Pb2MgS2Se (P-3m1, no. 164), (0001)-plane biaxial strain: +1%
functional: SevenNet-l3i5 (machine-learned potential)
strain-induced change in total energy: 1.265 meV atom⁻¹
mean biaxial stress (tension positive): 0.806 GPa

Eu2InAl3 (R-3m)
functional: DFT (PBEsol)
maximum local spin moment: 6.543 Bohr magnetons